Computed values

crystal; symmetry; case; method; result
(11-20)-oriented Co2Ga3 surface; P-3m1, No. 164; spin polarisation off; DFT (LDA); work function 5.0 eV
ScTi2W; Fm-3m; -; DFT (PBEsol); computed band gap 0.0 eV
KNbO2(SeO4)·H2O; P21/c; (10-2) surface; DFT (r2SCAN); surface energy 0.3 J/m²
melilite-type Sr2MgGe2O7; -; -; r²SCAN+rVV10; net moment 0.0 μB per atom
InSe3; P1, No. 1; -; an optimally tuned hybrid (PBE-based); "tuned share of exact exchange at short range 31.2 %; spread of the Wannier function that it's tuned on 2.09 Å²"
RbAlSiO4; Pna21; -; DFT (r2SCAN); computed band gap 5.2 eV
YPb2; I41/amd, No. 141; -; DFT (r2SCAN); "density 9.79 g/cm³; energy above competing phases 10 meV/atom; cohesive energy 3.75 eV/atom; states at Fermi level 0.51 per eV per atom"
(111)-oriented Yb3Sn5 surface; Cmcm, No. 63; -; DFT (r2SCAN); surface energy 0.6 J/m²